DFT results

| Compound | Case | Functional | Remark | Trap depth E_c − E_t (2-/-) [eV] | Trap level E_t − E_v (2-/-) [eV] |
|---|---|---|---|---|---|
| interstitial O in amorphous InGaZnO4 | at a site where it rests at charge 0 as a peroxide ion, with O bonded to Ga at 1.91 Å, In at 2.13 Å, and O bonded to In at 2.19 Å, In at 2.33 Å | DD-PBE0 | a learned potential made the glass; not checked against measurements, and a related check on crystals missed; a single hole may be bound too weakly; one site in one model; includes a lasting rearrangement of the glass | 1.74 | 1.77 |